First-principles data

crystal, space group, system, functional, remark, result
ZrCd2Sb, I-4m2, -, r2SCAN meta-GGA, -, elastic Debye temperature 259.3 K
BeCdHg4Zn2Te8, Cm, under 1 GPa, r2SCAN meta-GGA, -, lattice constant a 30.35 Å; lattice constant b 4.428 Å; lattice constant c 7.695 Å; density 6.889 g/cm³; mean distance to the nearest neighbour 2.679 Å; shortest distance from Te to its first shell of neighbours 2.458 Å
Pt3AgCu4, P2/m, -, PET-OMat-S (machine-learned potential), -, volume 14.1 Å³ per atom
HfSnPt2Se8, P2/m, "+1.5% equibiaxial strain in (001), other strain components zero", rev-vdW-DF2, -, "energy relative to the unstrained cell 4.509 meV/atom; mean in-plane stress, positive in tension 2.074 GPa"
Sr2Li2TiSe5, C2/m, -, SevenNet-l3i5 (machine-learned potential), without LO-TO splitting, highest zone-center phonon frequency 365 cm⁻¹
In4GeP2Te, I-42m, -, DFT (PBEsol), -, elastic constant C44 30.80 GPa; Poisson's ratio (Hill average) 0.300; longitudinal speed of sound in a polycrystal 4.026 km/s; transverse speed of sound in a polycrystal 2.150 km/s; elastic Debye temperature 233.8 K
Sr2CuInO3S, P4/nmm, -, DFT (PBEsol), -, volume 15.9 Å³ per atom
CuGa4MnSe8, R3m, -, DFT (PBEsol), -, volume 21.0 Å³ per atom